crystal & space group & case & functional & result \\
\hline
Ga₂Zr₆P & P-62m & - & r2SCAN+D3(BJ) & formation energy from the elements -0.81 eV per atom \\
Ag₃AsS₂Te₂ & C2 & on the lattice of Ag3SbS2Te2 & HSE06 hybrid DFT & computed bandgap energy 0.66 eV \\